1. HfSiO₄ in I4₁/amd, no. 141, boron-phosphorus pair (B_Si–P_Si), charge +1, spin 1/2, about Cs symmetry, nucleus: B with 4 O at 1.45 to 1.62 Å, part of the defect, 1.62 Å from the atom with the most spin: HSE06 (remark: in a test radical the isotropic part was over 25% off the all-electron value) a_iso(¹¹B) -13.8 MHz, A_dip(¹¹B) (A∥ = A_iso + 2A_dip) 2.92 MHz
2. amorphous-phase La₂Hf₂O₇, reaction Hf-O + NH3 → Hf-NH2 + H-O of one molecule with one Hf-O bond, at one 2.03 Å bond picked for a low transition state, with the attacked Hf bonded to 6 O, and the leaving O to 1 Hf and 3 La at angles of 87°, 95° and 96° to the bond, at the transition state: r2SCAN+rVV10 (remark: a learned potential made the glass; other bonds change too; the attacked bond doesn't fully break; a higher saddle may lie on the way) imaginary vibrational frequency with the remaining glass atoms frozen 253 cm^-1, leaving-group distance d(Hf–O_lg) at the attacked Hf 2.28 Å, distance from the molecule-derived N to the attacked Hf site 2.72 Å, distance of the transferred hydrogen atom from the molecule's nitrogen atom 1.38 Å, O(leaving)–H(transferred) distance 1.09 Å
3. amorphous ternary oxide containing gallium and zinc in a mole ratio of 5 to 1, O atom (bonded to 2 Ga; to 2 Ga and 1 Zn without the defect; 3.84 Å from the defect) at interstitial H (charge -1; as a hydroxyl; nearest metals Ga at 2.3 Å, Ga at 2.4 Å, Ga at 2.6 Å, Ga at 2.7 Å and Zn at 3.1 Å): LAK on r2SCAN geometries (remark: such values missed their lab check; a learned potential made the glass; metals trap two of the electrons; the sign means little, as η is near 1) NQCC C_Q for ¹⁷O -4.31 MHz
4. an extra Mo atom in amorphous ZrO2, charge +1, mean over cells' lowest sites: r2SCAN (remark: a learned potential made the glass; charge or spin leaves the guest in some cells) net atomic charge of Mo from Bader analysis 1.35 e, total magnetic moment 1.7 μB
5. amorphous Al2O3 on amorphous InGaZnO4, O atom (bonded to 1 Al at 1.77 Å, 1 Ga at 1.94 Å and 1 In at 2.19 Å; 2.3 Å from the defect's centre; 0.2 Å into the amorphous InGaZnO4 from the interface) at an O vacancy (charge 0; 0.2 Å into the amorphous InGaZnO4 from the interface) in a stack: HSE06 (remark: one small model of the interface) IAO partial charge on O in the ground state -0.84 e
6. amorphous In-Ga-Zn-O (In:Ga:Zn = 2:1:2), Zn atom (with a share of the trapped electrons; neighbours O at 1.89, 1.89 and 1.93 Å; nearest metal Zn at 2.85 Å; 2.54 Å from the defect) at an O vacancy (charge 0; the missing O was bonded to 1 In and 3 Zn; nearest metals Zn at 1.5 Å, In at 1.9 Å, Zn at 2.3 Å, Zn at 2.5 Å and Zn at 3.7 Å): LAK on r2SCAN geometries (remark: such values missed their lab check; a learned potential made the glass) ⁶⁷Zn quadrupolar coupling constant C_Q 49.5 MHz, quadrupolar asymmetry parameter ηQ 0.34
7. anatase TiO₂, cobalt-on-titanium substitution (Co_Ti), charge 0, spin 1/2, about C2v symmetry, nucleus: Ti with 6 O at 1.94 to 1.96 Å, 3.74 Å from the atom with the most spin, mean of 2 alike: r2SCAN on HSE06 geometries (remark: hardly checked against measurements for such a metal; a lower, rearranged state exists; in a test radical the isotropic part was over 25% off the all-electron value) A_iso(⁴⁷Ti) -2.96 MHz, axial component of the ⁴⁷Ti hyperfine tensor, (A∥ − a_iso)/2 -0.55 MHz
8. amorphous ternary oxide containing gallium and zinc in a mole ratio of 1 to 1, Ga atom (bonded to 4 O at 1.81 to 1.95 Å) (the higher in coupling of 2 such), quenched, defect-free, sample ID 5: HSE06 on r2SCAN geometries (remark: such values missed their lab check; a learned potential made the glass) C_Q(⁷¹Ga) 26.9 MHz